Calculated properties

Within r²SCAN with HSE06 band edges, the AlGaN2(10-10)/V3Ge interface (remark: this method failed its lab check) is found to have an electron barrier of 1.67 eV and a hole barrier of 2.52 eV.

Mo(110)/monolayer ZrSe3 was studied in r²SCAN+rVV10 with HSE06 band edges (remark: the sheet didn't stay whole; this method failed a lab check: a barrier's change between two contacts, against spectra), where its electron barrier equals 0.113 eV and its hole barrier equals 1.11 eV.

Yb on 3C-SiC(110) was studied in r²SCAN with HSE06 band edges (remark: this method failed its lab check), where its electron barrier equals 0.67 eV and its hole barrier equals 1.55 eV.

Cc Ga2Se3(010) on Fm-3m Mg2Si(110) was studied in r²SCAN+rVV10, where its work of separation equals 0.92 J/m², its shortest distance across equals 2.41 Å and its interface dipole equals 0.50 eV.

a-SiZnO3 on top of GaN was studied in r²SCAN with hybrid band edges (remark: a learned potential made the glass), where its hole barrier equals 1.506 eV.

R-3m RbTbSe2(10-14) on R-3m KHoS2(10-11) was studied in r²SCAN+rVV10, where its work of separation equals 0.38 J/m², its shortest distance across equals 2.94 Å and its interface dipole equals 0.41 eV.

Rh(111)/rutile-type SiO2(100) was studied in r²SCAN+rVV10 with HSE06 band edges, where its electron barrier equals 2.71 eV.

Within r²SCAN+rVV10, Fm-3m ScS(100) on Ibam SiSe2(010) is found to have a shortest distance across of 2.93 Å and an interface dipole of -1.12 eV.

Within r²SCAN+rVV10 with HSE06 band edges, I4mm BaSrTi2O6(100) [perovskite (110)] on F-43m TiCoSb(110) is found to have a valence offset (film less substrate) of -3.09 eV and a conduction offset (film less substrate) of -1.18 eV.

Zr3Bi/a-SiO2 was studied in DFT (r2SCAN) (remark: a learned potential made the glass), where its effective work function equals 4.086 eV, its work function of the parted electrode equals 3.841 eV and its unrelaxed work of separation equals 1.023 J/m².

Mo3Al2C(110) on a Lu2Ti2O7(110) substrate was studied in r²SCAN+rVV10, where its shortest distance across equals 1.79 Å and its interface dipole equals 1.03 eV.

Within r²SCAN+rVV10, CaIn2P2(0001) on an YF3(101) substrate is found to have a work of separation of 0.61 J/m², a shortest distance across of 2.22 Å and an interface dipole of 0.46 eV.

a film of BaS(100) on tetragonal BaTiO3(100) was studied in r²SCAN+rVV10 with HSE06 band edges, where its valence offset (film less substrate) equals 1.49 eV and its conduction offset (film less substrate) equals 1.27 eV.

a film of ZnGeAs2(110) on AlP(110) was studied in hybrid DFT (HSE06) (remark: not checked against measurements), where its valence offset (film less substrate) equals 1.14 eV and its conduction offset (film less substrate) equals -0.08 eV.

the 4H-SiC(0001)/BePd interface was studied in DFT (r2SCAN), where its interface energy equals 1.62 J/m².

R3m ZrCl2(0001) on P41212 TeO2(100) was studied in r²SCAN+rVV10, where its work of separation equals 0.19 J/m², its shortest distance across equals 3.34 Å and its interface dipole equals -0.06 eV.

the amorphous-SiO2/mostly crystalline HfO2 interface with an oxide layer of Mo and Gd in a 75:25 ratio was studied in r²SCAN with HSE06's opening (remark: a learned potential made the glass; 4f levels left out), where its calculated slab gap equals 3.170 eV.

Ru(0001)/BaO-terminated BaZrO3(001) was studied in r²SCAN+rVV10 with HSE06 band edges, where its electron barrier equals 2.50 eV.

Within r²SCAN+rVV10, Cu(001) on TiO2(001) (brookite structure) is found to have a spacing of 1.72 Å.

Within r²SCAN+rVV10, ZrSiSe(001) on a PbS(100) substrate is found to have a shortest distance across of 3.26 Å and an interface dipole of 0.51 eV.

the Si(100)/La5Si3 interface, with segregated Ag was studied in DFT (r2SCAN), where its interface energy equals 0.14 J/m².

Within DFT (r2SCAN), the ZnS(110)/Ni3Ge interface is found to have an interface energy of 1.60 J/m².

Within r²SCAN+rVV10, cubic ZrO2(111) on a Sn2S3(001) substrate is found to have a work of separation of 0.38 J/m², a shortest distance across of 2.40 Å and an interface dipole of -0.49 eV.

Within r²SCAN with HSE06 band edges, Hf3Zr on amorphous ZrO2 (remark: a learned potential made the glass; doubtful) is found to have a hole barrier of 4.205 eV.